Calculated properties

(1 0 0) SrAcAlTiO₆ surface in P4/nmm, #129
functional: r2SCAN
surface energy: 1.50 J/m²

(2 1 0) FeB-type hafnium monosilicide surface
functional: the study of adsorption in HSE06+D4 (starting from r2SCAN's structures)
adsorption energy of H by HSE06+D4: -0.26 eV
adsorption energy of OH by HSE06+D4: -1.19 eV
adsorption energy of H less that of OH by HSE06+D4: 0.94 eV

Ca₂Sc₃RuSn₂ in P4/mmm, #123
functional: r2SCAN
volume: 25.5 Å³ per atom

BaTa₃Se₆ in P6̄2m, #189
functional: r2SCAN+rVV10
density: 7.47 g/cm³
cohesive energy: 5.59 eV/atom
states at Fermi level: 0.36 per eV per atom

ScZr3C4 in R-3m, (01-18) surface
functional: r2SCAN
work function: 4.37 eV

LiTa(BO3)2 in R-3
functional: r2SCAN
shear modulus: 45 GPa
Young's modulus: 110 GPa

potassium tetrafluoroberyllate in Pnma, #62
functional: r2SCAN
bulk modulus: 36 GPa

Ru(CO)2(CN)2 in R-3m
functional: r2SCAN
calculated band gap: 2.85 eV

Ac2Pd5Au in P4/mmm
functional: r2SCAN
net magnetic moment: 0.00 μB per atom

K₁₆Sr₂Mg₉NF₃₅ in Imm2, #44
functional: r2SCAN+rVV10
shear modulus: 28 GPa
Young's modulus: 72 GPa

orthorhombic CaZrO3 in Pnma
functional: r2SCAN
density: 4.62 g/cm³
energy above competing phases: -20 meV/atom
cohesive energy: 6.84 eV/atom
measured: density 4.621 g/cm³ (perovskite type, X-ray cell volume)

Ba₃BiO₅ in P2₁/c, #14
functional: r2SCAN+rVV10
net magnetic moment: 0.00 μB per atom